First-principles data

monoclinic ZrO2, substitutional Sb on the Zr site (Sb_Zr), charge 0, spin 1/2, about C1 symmetry, nucleus: Zr with 7 O at 2.05 to 2.28 Å, 3.89 Å from the atom with the most spin by r2SCAN on HSE06 geometries (remark: this charge is never the stable one) → ⁹¹Zr quadrupole coupling constant CQ -21.5 MHz, local spin population from Voronoi analysis 0.012 electrons